Simulation summary

The hafnium–silicon complex (Hf<sub>Al</sub>–Si<sub>Al</sub>) in rhombohedral LaAlO<sub>3</sub> (defect charge of +2) was studied in r²SCAN (remark: such values missed their lab check, which had only other elements), where its initial-state chemical shift of the lanthanum 3d binding energy for one atom 4.6 Å from the centre of the defect, referenced to the perfect lattice equals 0.13 eV and its initial-state La 3d core-level binding-energy shift relative to the perfect crystal, averaged over 2 atoms 4.7 Å from the defect center equals 0.14 eV.